First-principles data

[r2SCAN] rhombohedral Cs5CuAs2 [R-3m, #166]: hole mass (harmonic mean over directions) = 0.883 m_e
[PBEsol] Zn5STe4 [Imm2]: hole mass (harmonic mean over directions) = 0.359 m_e, shear modulus (Hill average) = 25.69 GPa, Young's modulus (Hill average) = 66.51 GPa, Poisson's ratio (Hill average) = 0.294, longitudinal speed of sound in a polycrystal = 3.982 km/s
[PBEsol] monoclinic Lu2NbVO8 [C2, #5] (remark: doubtful): hole mass (harmonic mean over directions) = 2.040 m_e
[PBEsol] GeC [P42/mnm]: hole mass (harmonic mean over directions) = 0.583 m_e, shear modulus (Hill average) = 122.5 GPa, Young's modulus (Hill average) = 297.0 GPa, elastic constant C11 = 309.4 GPa, elastic constant C12 = 104.2 GPa, elastic constant C13 = 75.22 GPa
[r2SCAN] trigonal Hg8N4I3Cl [P-3m1, #164]: hole mass (harmonic mean over directions) = 0.630 m_e
[HSE06+D3] monoclinic BaSr5S3I6 [Cm, #8]: hole mass (harmonic mean over directions) = 0.766 m_e, energy of mixing from Sr2SI2 and Ba2SI2 in the R-3m structure = 3.956 meV/atom
[r2SCAN] orthorhombic Cs2Li2TiSe4 [C222, #21]: hole mass (harmonic mean over directions) = 1.055 m_e, median energy of the optical transitions = 5.914 eV
[LDA] trigonal InGaSSe [P3m1, #156], 2D form, 1 monolayer: hole mass (harmonic mean over directions) = 0.274 m_e
[PBEsol] monoclinic SnGe2SiSe4S4 [P2, #3] (remark: doubtful): hole mass (harmonic mean over directions) = 1.311 m_e
[LDA] monoclinic InAl3As3Sb [Cm, #8]: hole mass (harmonic mean over directions) = 0.146 m_e
[r2SCAN+rVV10] orthorhombic InPbClI2 [Cmcm, #63], 2D form, 1 monolayer: hole mass (harmonic mean over directions) = 0.679 m_e
[mBJ] rhombohedral Ca6SiGeN6 [R3, #146]: hole mass (harmonic mean over directions) = 1.299 m_e
[r2SCAN] tetragonal Tl2NiBr4 [P4/mmm, #123] (remark: doubtful): hole mass (harmonic mean over directions) = 6.653 m_e
[r2SCAN+D3(BJ)] triclinic As4S3O [P1, #1]: hole mass (harmonic mean over directions) = 0.770 m_e, shear modulus (Hill average) = 14.35 GPa, Young's modulus (Hill average) = 35.31 GPa, highest zone-centre vibration of the computed cell = 532.6 cm⁻¹, Poisson's ratio (Hill average) = 0.231
[PBEsol+D3(BJ)] Sn4GeS5Se5 [Cm] (remark: doubtful): hole mass (harmonic mean over directions) = 0.649 m_e
[PBEsol] rhombohedral RbScTe2 [R-3m, #166]: hole mass (harmonic mean over directions) = 0.270 m_e, shear modulus (Hill average) = 19.25 GPa, Young's modulus (Hill average) = 48.27 GPa, elastic constant C11 = 58.96 GPa, elastic constant C12 = 17.07 GPa